Cu substituting for Pd in Mg2YPd (space group Cmcm) (1 in 6) was studied in BEEF-vdW, where its substitution energy equals 1.31 eV.
Zn substituting for Co (next to 8 Co and 4 Pd) in Co5Pd3 (space group I4/mmm) (1 in 20) was studied in PET-OMat-S (machine-learned potential), where its substitution energy equals -0.61 eV.
Ge<sub>Ga</sub> (site 2 of 2) in trigonal Al<sub>2</sub>GaP<sub>3</sub> (space group P3m1) (sublattice concentration 1/8) was studied in WC (remark: doubtful: it includes the strain energy of another functional's geometry), where its substitution energy equals 1.36 eV.
Te substituting for S (next to 2 Cu and 2 Pt) in Pt2CuS4 (space group P-1) (1 in 24) was studied in hybrid DFT (HSE06), where its substitution energy equals 0.39 eV.
Fe<sub>Zn</sub> in orthorhombic ZnGeO<sub>3</sub> (space group Pnma) (sublattice concentration 1/8) was studied in DFT (PBEsol), where its substitution energy equals 1.41 eV.
Within hybrid DFT (HSE06), Au<sub>Ag</sub> (next to 3 In and 6 Sr) in trigonal InAgSr (space group P31m) (sublattice concentration 1/9) is found to have a substitution energy of -0.84 eV.
Cd<sub>Ga</sub> in orthorhombic Ga<sub>4</sub>Zn<sub>3</sub>Mg<sub>2</sub> (space group Fmmm) (sublattice concentration 1/16) was studied in BEEF-vdW (remark: doubtful: it includes the strain energy of another functional's geometry), where its substitution energy equals 0.07 eV.
Re<sub>Ga</sub> in alpha-GaN (sublattice concentration 1/18) was studied in DFT (r2SCAN), where its substitution energy equals 5.25 eV.
Pt<sub>Rh</sub> in orthorhombic Cu<sub>5</sub>Pd<sub>2</sub>Rh (space group Fmmm) (sublattice concentration 1/4) was studied in DFT (PBEsol), where its substitution energy equals -0.80 eV.
Within hybrid DFT (HSE06), Fe<sub>V</sub> in monoclinic V<sub>2</sub>Ti<sub>3</sub>ZrC<sub>6</sub> (space group C2/m) (sublattice concentration 1/6) (remark: doubtful) is found to have a substitution energy of 3.33 eV.
N substituting for C in gamma-MoC (space group P-6m2) (1 in 18) was studied in DFT (r2SCAN), where its substitution energy equals -1.33 eV.
I substituting for Te in TiSTe (space group P2/m) (1 in 8) was studied in r2SCAN+D3(BJ), where its substitution energy equals -0.52 eV.
Within PET-OMat-S (machine-learned potential), Ag<sub>In</sub> in cubic InCu<sub>4</sub>Au (space group F-43m) (sublattice concentration 1/4) is found to have a substitution energy of 0.29 eV.
W substituting for Mo (next to 9 Ge) in TaMo3Ge7Si (space group Pm) (1 in 6) was studied in PET-OMat-S (machine-learned potential), where its substitution energy equals 0.55 eV.
Within MACE-MPA-0 (machine-learned potential), Ge<sub>Sn</sub> in orthorhombic SnZr<sub>3</sub>N (space group Cmcm) (sublattice concentration 1/6) is found to have a substitution energy of -0.48 eV.
Se<sub>Te</sub> (site 3 of 4) in rhombohedral ZnCd<sub>5</sub>Te<sub>6</sub> (space group R3) (sublattice concentration 1/12) was studied in DFT-LDA (remark: doubtful: it includes the strain energy of another functional's geometry), where its substitution energy equals -0.35 eV.
As substituting for N (site 1 of 3) in Mg2TiSiN4 (space group Pmn21) (1 in 16) was studied in DFT (r2SCAN), where its substitution energy equals 4.18 eV.
F<sub>C</sub> (2-fold site) in monoclinic Mg<sub>2</sub>C<sub>3</sub> (space group P2<sub>1</sub>/c) (sublattice concentration 1/18) was studied in DFT (r2SCAN), where its substitution energy equals 4.20 eV.
Ni substituting for Pt (site 2 of 4) in CaY3Pt8 (space group P3m1) (1 in 24) was studied in SevenNet-0 (machine-learned potential), where its substitution energy equals 0.82 eV.
Within rev-vdW-DF2, Sb substituting for Ti in HfTiS2Se2 (space group P2/m) (1 in 4) is found to have a substitution energy of 3.48 eV.
Within DFT (PBEsol), Pb<sub>In</sub> (next to 2 Ir) in orthorhombic In<sub>4</sub>IrSr (space group Pmma) (sublattice concentration 1/16) is found to have a substitution energy of 0.78 eV.
Within vdW-DF-C09, Zn substituting for Ni (site 1 of 2) in La4Ni3O8 (space group I4/mmm) (1 in 6) (remark: doubtful: it includes the strain energy of another functional's geometry) is found to have a substitution energy of -0.48 eV.
Within DFT (r2SCAN), Li<sub>Ti</sub> in orthorhombic Ti<sub>2</sub>CaO<sub>4</sub> (space group Cmcm) (sublattice concentration 1/12) (remark: doubtful) is found to have a substitution energy of -0.15 eV.
Within rVV10, S<sub>N</sub> (3-fold site) in hexagonal W<sub>2</sub>N<sub>3</sub> (sublattice concentration 1/24) is found to have a substitution energy of -1.58 eV.